Crystal & Symmetry & Theory & Total magnetic moment per atom [μB/atom] \\
\hline
Cs2GaAlSe4 & C2 & DFT (r2SCAN) & 0.00 \\